Calculated properties

## atomic I adsorbed on Al/Ni-terminated NiAl(110) precovered with 4.3 I per nm², slab area 0.94 × 10⁻¹⁴ cm² per cell
r2SCAN+rVV10//rev-vdW-DF2 results
remark: the same calculation in rev-vdW-DF2 missed its lab check on clean surfaces
adsorption energy E_ads (negative = bound): -2.37 eV
adsorption energy penalty vs. the clean surface (positive = weaker binding): 0.53 eV

## aqueous oxidation of the Si-Si bond of Si(SiH3)2(OH)-SiH3 (a cluster model of silicon) by peracetic acid with HF, 3 additional explicit water molecules, 1 M preassociated etchant, stepwise oxidation
LC-ωPBE-D3(BJ)/SMD//B3LYP-D4 results
remark: this method missed its lab check
Gibbs free energy barrier at 25 °C (largest rise from the reactants or any preceding minimum): 102.0 kJ mol⁻¹
log10(k_Eyring/s⁻¹) per bond at 25 °C with 1 mol/L pre-associated etchant: -5.1

## 2H-WS2 (space group P63/mmc), C atom occupying a W lattice site
DD-RSH-CAM results
0–0 transition energy for electron capture starting from charge state 0: 1.01 eV
Franck-Condon shift d_FC for capture of an electron by a center of charge 0: 0.06 eV
photoluminescence peak energy for radiative recombination of a conduction-band electron with the defect in charge state 0: 0.95 eV
emission linewidth at room temperature for electron capture by the 0 charge state: 0.13 eV

## TiN(111) covered by 2/3 ML O + 1/3 ML OH, both on the N sites that continue the bulk lattice, N atom (in C7H18NSi, which has no bond to the surface; bonded to H, 2 C and Si; donating an H bond to O) of reacted trimethyl(pyrrolidino)silane (turned into C7H18NSi (with H from the slab, with no bond to the surface)), adsorbate coverage of 1.08 per nm²
r2SCAN ΔSCF on r2SCAN+rVV10 geometries results
remark: not checked against measurements; an idealized termination; other products may be lower; the hole is probably overscreened in this small cell; a charge-transfer final state, so the main line may lie higher
core-level N 1s binding-energy shift (relative to N bonded to 2 C and Si in gaseous SiMe3(NC4H8), after adding the adsorbate-free surface's work function): 2.04 eV
final-state (screening) part of the N 1s shift (relative to N bonded to 2 C and Si in gaseous SiMe3(NC4H8), after adding the adsorbate-free surface's work function): -1.33 eV

## isolated slab with 4 metal-atom layers built from bulk P21/c Hf0.5Zr0.5O2 in the (001) orientation, ordered in alternate Hf and Zr planes, lattice relaxed in the film plane, areas from the initial cut, zero adsorbate coverage
r2SCAN+rVV10 results
remark: not checked against measurements
total energy of the corresponding bulk phase relative to the bulk m-phase (P21/c): 0.4 meV per cation

## Rh(N) Σ11 (113)/[1-10] symmetric tilt grain boundary, fcc Rh host with N at the boundary, areal solute density 1/0.84 nm⁻²
r²SCAN results
remark: only its sign was checked against measurements
change in Griffith work of interfacial separation per solute atom (Rice-Wang, negative if embrittling), solute at the energetically preferred site on either fracture surface: -1.75 eV
areal change in separation energy caused by the solute, for the most favorable site on either fracture surface: -0.33 J m⁻²

## amorphous SiO2 with 4.1 OH groups/nm², surface O atom (bonded to H and Si, and to Hf of the adsorbate; 0.4 Å below the adsorbate-free surface's top heavy atom) beside intact adsorbed HfF4, adsorbate coverage of 0.69 per nm²
r2SCAN on r2SCAN+rVV10 geometries results
remark: one small patch, and a learned potential made the glass; the surface is metastable, as it has a lower form
Bader atomic charge q(O) in the electronic ground state: -1.47 e
atoms-in-molecules (AIM) charge on O with the core vacancy present and its charge counted: -0.88 e

## Sn_4/Si(100)-p(2×2), clean, asymmetric dimers, lowest-energy geometry found, no chemical reaction with the support
rev-vdW-DF2 results
remark: the same calculation in r2SCAN+rVV10 missed its lab check; the program warned about an electronic state; a cluster changed between flat and heaped in this method; the flat form isn't level
average energy per atom needed to remove all atoms of the cluster from the surface to vacuum as free atoms: 3.59 eV